compound & system & functional & remark & result \\
\hline
(101)-oriented α-cristobalite SiO$_{2}$ with 4.9 single surface silanol groups per square nanometer & etch step (*O)2SiF2 + MeOH(g) → (*O)SiF2(OCH3) + *OH (MeOH breaking the Si-O back bond; once the site has reacted with 1 HF), simulation cell of 1.63 nm² & r²SCAN+rVV10 & - & ZPE correction to the activation energy from the adsorbed state -0.10 eV; zero-point energy correction to the TS energy with respect to the isolated reactants -0.04 eV; ΔE$_{ZPE}$ of adsorption into the pre-reaction state 0.06 eV; ZPE correction to the reaction energy (separated reactants → product) 0.04 eV \\
polar dissociation of an isolated SiFI$_{2}$ molecule to SiFI⁺ and I⁻ by electron impact & - & r²SCAN-D4//ωB97X-D3(BJ) & not checked against measurements & thermochemical onset at 0 K 7.91 eV \\